Crystal & Space group & System & Theory & Remark & Surface energy per unit area [J m-2] \\
\hline
Cs1 I3 Ni1 & P6_3/mmc & (10-10)-oriented surface, 6.8 Å film & r2SCAN & not the ground state & 0.1 \\
Ba3Au & R-3m & (11-20) surface, 11.5 Å film & PBEsol & - & 0.4 \\
Mg5Zn4 & I4/mmm & (100) surface, 17.5 Å film & HSE06 & doubtful: it includes the strain energy of another functional's geometry & 0.7 \\
Al2 Co3 Mo3 & R32 & (10-10)-oriented surface, 10.0 Å film & optB88-vdW & doubtful: it includes the strain energy of another functional's geometry & 2.3 \\
inverse perovskite Sr3GeO & Pnma & (0 0 1)-oriented surface, 3.5 Å film & HSE06 & doubtful: it includes the strain energy of another functional's geometry & 0.7 \\
CuCrS2 & R3m & (11-20) surface, 5.2 Å film & WC & doubtful: it includes the strain energy of another functional's geometry & 0.9 \\
B2 N1 P1 & Pmc2_1 & (1 1 0)-oriented surface, 10.0 Å film & PBEsol+D3(BJ) & doubtful: it includes the strain energy of another functional's geometry & 1.0 \\
Al1 Y4 Zn3 & R-3m & (10-10)-oriented surface, 4.3 Å film & PBEsol & - & 1.3 \\